| Compound | Symmetry | System | Functional | Refractive index at 589 nm with excitons |
|---|---|---|---|---|
| LiGaC | F-43m, #216 | with the lattice vectors of LiAlC | HSE06+BSE | 3.129 |